Europium-151 Mössbauer spectra of EuCuSe₂O₆ (C2/c) was studied in DFT-r2SCAN, where its Eu IS vs. EuF₃ equals -7.3 mm/s.
Europium-151 Mössbauer spectra of RhEuSi₃ (I4mm) was studied in DFT-r2SCAN, where its Eu IS vs. EuF₃ equals -7.7 mm/s, its eQV_zz(Eu) equals 4.85 mm/s, its zz component of the Eu electric-field-gradient tensor in its principal axis system equals 3.86 ×10²¹ V/m² and its asymmetry parameter of the electric field gradient at Eu equals 0.00.
The 151Eu Mössbauer spectrum of EuAu3In3 (Pmmn) was studied in DFT-r2SCAN, where its Eu IS vs. EuF₃ equals -11.0 mm/s, its eQV_zz(Eu) equals -5.18 mm/s, its zz component of the Eu electric-field-gradient tensor in its principal axis system equals -4.12 ×10²¹ V/m² and its asymmetry parameter of the electric field gradient at Eu equals 0.60.
Within DFT-r2SCAN, europium-151 Mössbauer spectra of InAg₂EuS₄ (I-42m) is found to have a Eu IS vs. EuF₃ of -10.1 mm/s, an eQV_zz(Eu) of -11.54 mm/s, a zz component of the Eu electric-field-gradient tensor in its principal axis system of -9.18 ×10²¹ V/m² and an asymmetry parameter of the electric field gradient at Eu of 0.00.